According to HSE, CuPdSe4 (space group #10) has a theoretical bandgap of 0.00 eV.